Simulation summary

orthorhombic Pca21 ZrO2 in which Al takes 12.5% of the metal sites by filling one adjacent metal plane after another normal to the a axis and 3.12% of the O atoms are removed to balance the charge, homogeneous switching via polar/spacer layer exchange, stress-free Zr28Al4O62 cell | r2SCAN+rVV10 (remark: the polar phase is strongly distorted) | mean anion displacement between the two polarization states, relative to the cations: 0.381 Å | effective anion charge averaged over the switching path: -1.98 e
Mg-Ti co-doped wurtzite GaN with 16.7% Mg and 16.7% Ti on the cation sites, (0001) film, +2% biaxial strain, Ga32Mg8Ti8N48 SQS cell, homogeneous polarization switching via the h-BN-like structure | r2SCAN+rVV10 | mean anion displacement between the two polarization states, relative to the cations: 1.146 Å | effective anion charge averaged over the switching path: -3.10 e
barium-doped Hf0.25Zr0.75O2 in the polar Pca2_1 phase, Ba on 3.12% of cation sites with compensating V_O on 1.56% of O sites, cell relaxed to zero stress, single Zr24Hf7BaO63 SQS, all units switched together through Pbcm, oxygen penetrating the cation planes | r2SCAN+rVV10 | mean anion displacement between the two polarization states, relative to the cations: 0.674 Å | effective anion charge averaged over the switching path: -2.04 e
indium-doped ZrO2 in the polar Pca2_1 phase, In on 6.25% of cation sites with compensating V_O on 1.56% of O sites, (111) film with ε_xx = ε_yy = +2% in the film plane, one Zr30In2O63 SQS supercell, all polar units switched together via the tetragonal phase | r2SCAN+rVV10 | mean anion displacement between the two polarization states, relative to the cations: 0.497 Å | effective anion charge averaged over the switching path: -1.96 e